First-principles data

Within r2SCAN+rVV10, C10H8CuN2O6PV (P-1) is found to have a theoretical electronic band gap of 1.97 eV. tetragonal Ba8Bi5Sb (I-4) was studied in HSE06, where its theoretical electronic band gap equals 0.00 eV. Within r2SCAN, rhombohedral Zr6ON (R-3) is found to have a cell volume per atom of 18.1 A^3/atom. Within r2SCAN, monoclinic Ni3Rh (C2/m) is found to have a reflectivity at 450 nm of 71 %, a reflectivity at 550 nm of 69 %, a reflectivity at 633 nm of 70 % and a reflectivity at 650 nm of 70 %. Within r2SCAN, YIr3B2 (P6/mmm) is found to have an average imaginary part of the interband relative permittivity (800–2500 nm) of 31. Within r2SCAN, tetragonal SrPdZn6 (P4/mmm) is found to have a mean Bader effective charge Q_B of Sr of 1.37 e, a mean Bader effective charge Q_B of Pd of -0.80 e and a mean Bader effective charge Q_B of Zn of -0.09 e. Within r2SCAN, orthorhombic LaNdAl2O6 (Imm2) is found to have a heat of formation of -3.59 eV/atom. Within r2SCAN, tetragonal CeThSn6 (P4/mmm) is found to have a per-atom electron population of the occupied Th(5f) states of 0.7, a normalized first moment of the occupied Th 5f projected density of states about E_F of -1.10 eV, a per-atom electron population of the occupied Sn(5s) states of 1.5, a normalized first moment of the occupied Sn 5s projected density of states about E_F of -7.12 eV, a per-atom electron population of the occupied Sn(5p) states of 2.4 and a normalized first moment of the occupied Sn 5p projected density of states about E_F of -2.93 eV.